## V4Se7S [P3m1]
HSE06+D3(BJ) results
theoretical energy gap: 0.00 eV

## TlCrVI$_{6}$ [P312, No. 149]
TASK results
harmonic average of the effective mass of holes over crystal directions: 2.090 mₑ
largest local magnetic moment (spin contribution): 3.631 Bohr magnetons

## BaInSnH [P3m1, No. 156], $\mathrm{Si_{In}}$ defect, 1 in 9
HSE06 results
remark: doubtful
substitution energy E$_{sub}$: 1.15 eV

## CsHSe [R3m, No. 160], (11$\bar{2}$0)-oriented surface, 11.2 Å film
PET-OMat-S (machine-learned potential) results
γ$_{surf}$: 0.13 J m⁻²

## L21 InCu2Ce, Fe replacing Cu, site fraction 1/16
PET-OMat-S (machine-learned potential) results
substitution energy E$_{sub}$: 1.01 eV

## BaGaAl [P4/nmm]
PBEsol results
stiffness matrix element C44: 19.42 GPa
Poisson's ratio from the Hill-averaged bulk and shear moduli: 0.189
longitudinal wave velocity of the polycrystalline aggregate: 3.481 km s⁻¹
v$_{t}$ (polycrystal): 2.156 km s⁻¹
Debye temperature derived from elastic moduli: 236.7 K

## TaPt$_{12}$In$_{3}$ [P4/mmm, No. 123], $\mathrm{Zn_{In}}$ defect (site 1 of 2), 1 in 6
r2SCAN+SOC results
average DOS within approximately ±0.4 eV of the Fermi level: 0.510 states/eV per atom

## Ag$_{8}$Sn$_{3}$ [C2/m, No. 12], (100)-oriented surface, 4.5 Å film
r²SCAN results
γ$_{surf}$: 0.85 J m⁻²

## Sr2CaAs2O8 [R-3m]
LDA results
remark: doubtful: it includes the strain energy of another functional's geometry
formation energy: -2.54 eV/atom

## ordered Sc$_{0.625}$In$_{0.375}$N [Cmmm, No. 65], $\mathrm{F_{i}}^{0}$ defect, 32-atom cell, from the pure elements
r²SCAN results
formation energy E$_{f}$: 1.41 eV

## Nb$_{2}$Cr [I4/mmm, No. 139], $\mathrm{B_{i}}^{0}$ defect, 27-atom cell, Nb-rich
PBEsol results
formation energy E$_{f}$: 0.22 eV

## IrAg$_{2}$CuAl$_{4}$ [P3m1, No. 156], $\mathrm{Ni_{Ir}}$ defect, 1 in 4
r2SCAN+rVV10 results
substitution energy E$_{sub}$: 0.80 eV

## Y$_{3}$NiIn$_{2}$Ga$_{3}$ [P31m, No. 157], $\mathrm{Cd_{Ga}}$ defect, 1 in 9
vdW-DF3-opt1 results
remark: doubtful: it includes the strain energy of another functional's geometry
substitution energy E$_{sub}$: 0.38 eV

## In$_{6}$NP$_{3}$As$_{2}$ [Cm, No. 8], $\mathrm{v_{P}}^{0}$ defect (site 2 of 3), 36-atom cell, from the pure elements
LDA results
remark: doubtful: it includes the strain energy of another functional's geometry
formation energy E$_{f}$: 1.94 eV

## Sc$_{3}$Sb$_{2}$S [P$\bar{3}$m1, No. 164], (11$\bar{2}$0)-oriented surface, 3.9 Å film
r2SCAN+SOC results
remark: doubtful: it includes the strain energy of another functional's geometry
γ$_{surf}$: 0.87 J m⁻²

## MgCdCu$_{3}$Si [P6$_{3}$mc, No. 186]
LAK results
remark: doubtful
average DOS within approximately ±0.4 eV of the Fermi level: 0.212 states/eV per atom